Calculated properties

| crystal | symmetry | functional | result |
|---|---|---|---|
| LaNb2Ge2 | I4/mmm | r2SCAN | interband ε2 (3 eV) 20; interband ε2 (5 eV) 9.1 |
| Mg1 Ni1 Sn1 | #129 | r2SCAN | interband ε2 (0.5 eV) 55; interband ε2 (0.75 eV) 36; interband ε2 (1 eV) 14; interband ε2 (1.25 eV) 8.9; interband ε2 (1.5 eV) 8.3; interband ε2 (2 eV) 7.0 |